Simulation summary

r²SCAN with HSE06 band edges run on Ti2AlN/BeTe(110) Schottky junction (remark: this method failed a lab check: a barrier's change between two contacts on one III–V crystal; this method failed a lab check: a barrier's change between two nitrides or other such compounds on Si or Ge) finished: barrier height ΦBn = 1.69 eV, barrier height ΦBp = 0.716 eV
r²SCAN+rVV10 with HSE06 band edges run on ZrS2(0001)/SnS2(0001) interface finished: Ev(film) - Ev(substrate) = 0.445 eV, Ec(film) - Ec(substrate) = -0.167 eV